Simulation summary

Task: estimate the vdW-DF2 result for the (100) surface of MnFe7 (I4/mmm) (5.9 Å film).
Answer: magnetization M 2.30 μB/atom

Task: estimate the PBEsol result for Vac_{Cl}^{×} in TlGeVCl6 (P312) (27-atom cell) (remark: doubtful).
Answer: calculated largest gap near E_F 1.199 eV

Q: What does PET-OMat-S (machine-learned potential) give for Na2ZnPH (P21/m)?
A: The average volume per atom is 17.5 Å³ per atom.

Q: What does N12 give for Mn_{Cd} (site 1 of 5) in Cd5HgS3Se3 (P3m1) (1 in 15)?
A: The total spin moment m_s of the cell is 4.999 μ_B and the largest on-site spin moment is 4.195 μ_B.

Task: estimate the PBEsol result for SrPd2InSi (P4/nmm).
Answer: average volume per atom 20.1 Å³ per atom

Task: estimate the HSE06 result for Pb2Hg2SeS3 (P3m1).
Answer: average volume per atom 27.7 Å³ per atom

Q: What does HSE06 give for the (010) surface of Ba2PtAuAl4 (Amm2) (6.4 Å film)?
A: The E_vac − E_F is 2.47 eV.

Q: What does GAM give for the (010) face of MoInO4 (Cmmm) (6.8 Å film) (remark: doubtful: it includes the strain energy of another functional's geometry)?
A: The surface energy γ is 0.41 J/m^2.

Q: What does PBEsol+DMFT give for Pt2NiTe6 (P-31m)?
A: The long-time d-shell moment in the paramagnet (maximum over sites) is 0.140 μ_B, the maximum equal-time d-shell moment is 1.030 μ_B and the quasiparticle mass enhancement factor m*/m_b is 1.123.

Task: estimate the WC result for the (100) face of Cu2InAlS4 (I-42m) (8.1 Å film).
Answer: ionisation energy 4.81 eV

Task: estimate the DD-r²SCANH result for Ga_{Rh}^{×} in LiRh4GaO8 (F-43m) (56-atom cell).
Answer: calculated largest gap near E_F 2.731 eV and calculated E_LUMO − E_HOMO 2.731 eV

Q: What does PBEsol+D3 give for V_{K}^{×} (12-fold site) in γ-potassium carbonate (24-atom cell)?
A: The total spin moment m_s of the cell is 1 μ_B and the largest on-site spin moment is 0.131 μ_B.

Q: What does rev-vdW-DF2 give for La substituting for Zr (site 1 of 3) in HfZr3S7Se (P3m1) (1 in 9)?
A: The substitutional energy is 0.74 eV.

Q: What does r²SCAN+rVV10 give for a neutral Sb vacancy in Ge2SbS3 (P-1) (36-atom cell, from the pure elements)?
A: The defect formation enthalpy ΔH_f is 0.24 eV.

Q: What does mTASK give for Cd substituting for Na in Rb2NaErF6 (Fm-3m) (1 in 4) (remark: doubtful: the run may have ended in a false, metastable or unconverged electronic or spin state)?
A: The total spin moment m_s of the cell is 11 μ_B and the largest on-site spin moment is 2.639 μ_B.

Task: estimate the evGW@r²SCAN result for Te_{Se} (next to 3 Cd and 1 Ga) in AgCd2GaS2Se2 (Cm) (1 in 8).
Answer: calculated largest gap near E_F 0.826 eV and calculated E_LUMO − E_HOMO 0.826 eV

Task: estimate the HSE06 result for the (001) face of YZr5In6 (Immm) (6.7 Å film).
Answer: E_vac − E_F 3.91 eV

Q: What does LDA give for the (11-20) face of SrMgAu2Ge2 (P-3m1) (11.1 Å film) (remark: doubtful)?
A: The electronic density of states near the Fermi level (within about 0.2 eV) is 0.447 states/eV per atom.

Q: What does PBEsol give for anatase (titanium dioxide) (under -1% of biaxial strain in the (001) plane)?
A: The lattice parameter along the a axis is 3.736 Å and the c-axis lattice parameter is 9.718 Å.
Measurements on unstrained TiO2 (anatase, I41/amd) find a = 3.785, c = 9.514 Å.

Q: What does PBEsol give for Ni substituting for Fe in Ti2FeIr (Fm-3m) (1 in 8)?
A: The electronic density of states near the Fermi level (within about 0.4 eV) is 0.770 states/eV per atom and the largest on-site spin moment is 1.206 μ_B.

Task: estimate the r2SCAN result for a neutral Ni-on-Al antisite (10-fold site) in MgNi4Al8 (C2/m) (26-atom cell).
Answer: mean radial shift ⟨Δr⟩ of the defect's first neighbours (negative if inward) -0.059 Å and max. displacement of host atoms 0.196 Å

Task: estimate the r2SCAN result for SrAgAuSnS4 (C2).
Answer: CBM effective mass 0.38 mₑ

Task: estimate the SCAN result for a 2D sheet of platinum disulfide (R-3m) (1 layer).
Answer: calculated lowest direct band-gap energy E_dir 2.340 eV

Q: What does HSE06+D3 give for CaFAt (P4/nmm)?
A: The calculated band gap E_g is 3.94 eV.

Q: What does MACE-MPA-0 (machine-learned potential) give for the (11-20) surface of ZrNiCuAl (P-6m2) (4.1 Å film)?
A: The surface energy γ is 1.77 J/m^2.

Task: estimate the r2SCAN result for the (11-20) face of ScAg2InO4 (P-3m1) (8.1 Å film).
Answer: surface energy γ 1.11 J/m^2

Task: estimate the HSE06 result for the (111) face of L12 titanium trialuminide (Pm-3m) (11.4 Å film) (remark: doubtful: it includes the strain energy of another functional's geometry).
Answer: surface energy γ 1.00 J/m^2

Task: estimate the PBEsol result for Sn substituting for Sb in Ni2AuInSb (P3m1) (1 in 6).
Answer: electronic density of states near the Fermi level (within about 0.4 eV) 0.448 states/eV per atom

Task: estimate the HSE06 result for Mg_{Na} (next to 3 As, 1 Li and 2 Na) in Cs2Na3LiAs2 (Pm) (1 in 12).
Answer: calculated largest gap near E_F 0.671 eV and calculated E_LUMO − E_HOMO 0.000 eV

Q: What does rev-vdW-DF2 give for V_{Te}^{×} (site 2 of 8) in W2TiMoTe8 (P3m1) (36-atom cell, from the pure elements) (remark: doubtful: it includes the strain energy of another functional's geometry)?
A: The defect formation enthalpy ΔH_f is 2.31 eV.

Q: What does r²SCAN+rVV10 give for the (010) face of RuRh2Co2Al5 (Cm) (8.2 Å film) (remark: doubtful: it includes the strain energy of another functional's geometry)?
A: The surface energy γ is 2.69 J/m^2.

Q: What does r2SCAN give for a slab cut parallel to the (100) plane of ZrRu2Si2 (about 8 Å thick (on the ordered crystal's own axes), with Co for the outermost Ru)?
A: The calculated band gap E_g is 0.00 eV.